First-principles data

crystal & space group & functional & result \\
\hline
Hf5AgSn3 & P63/mcm & r2SCAN & formation energy -0.36 eV per atom \\
ordered BeTe$_{0.5}$Se$_{0.5}$ & I$\bar{4}$2d, no. 122 & r²SCAN+rVV10 & compression modulus 70 GPa \\
CdGaSbS & Pmn21 & r²SCAN+rVV10 & formation energy -0.48 eV per atom \\
LaMn2GeN & Cmcm & r²SCAN+DMFT at 600 K with a fixed double counting & percentage of magnetic-ion-derived states at the poorer edge of the DMFT gap E$_{g}$, reported as 0 if E$_{g}$ is zero or set by a wide band 0.00 % \\